First-principles data

At the PBE+D3 level, a neutral oxygen interstitial defect (O<sub>i</sub>) in rock salt MgS (Fm-3m) (Mg-rich limit, 32-atom supercell) (remark: doubtful: it includes the strain energy of another functional's geometry) shows an E<sub>f</sub> of -0.6 eV.
At the GGA-PBE level, the (010) surface of FeSb2 (Pnnm) (6.5 Å film) shows a density of states within about 0.2 eV of the Fermi energy of 1.001 states/eV per atom, a spin polarization ratio near the Fermi energy of -46.38 % and a largest atomic spin magnetic moment of 1.720 μB.
At the GGA-PBE level, Ag<sub>2</sub>Cl<sub>4</sub>LiNa (Pmm2) shows a mean atomic volume of 21 Å³/atom.
According to optB88-vdW, the (010) surface of Si2GeC (Cm) (6.9 Å film) (remark: doubtful: it includes the strain energy of another functional's geometry) has a surface energy of 0.8 J/m².
According to MACE-MPA-0 (machine-learned potential), TiSnGeSiO8 (P1) has a θ<sub>D</sub> from the mean sound velocity of 265.8 K.
At the PET-OMat-S (machine-learned potential) level, Eu<sub>3</sub>In<sub>4</sub>Ni<sub>4</sub> (I-43m) shows a formation energy per atom of -0.3 eV atom⁻¹.
At the GGA-PBEsol level, the (001) surface plane of tetragonal Si<sub>2</sub>W (I4/mmm) (film thickness 15.7 Å) shows a surface energy of 2.8 J/m².
According to GGA-PBEsol, the (10-10) surface of wurtzite ZnO (P63mc) (8.5 Å film) has a surface energy of 1.2 J/m².